DFT results

Calculations on Cu$_4$As [I4/m] with N12 yield a calculated band gap of 0.00 eV. With r²SCAN+rVV10, we obtain for TiTa$_2$Mo$_6$ [P-31m] (remark: doubtful: it includes the strain energy of another functional's geometry) an energy of formation of -0.11 eV per atom. Calculations on S substituting for Se in Sc2Se [P63/mmc] (1 in 8) with r2SCAN yield a lattice constant a of 3.583 Å, a lattice constant c of 12.23 Å, a mean distance from the doped site to its 6 nearest neighbours of 2.653 Å and a change in volume per atom of -0.957 %. Calculations on the (001) facet of FeCoNi [Pnma] (t$_{film}$ = 14.9 Å) with MEAM (force field) yield a surface energy of 2.31 J/m².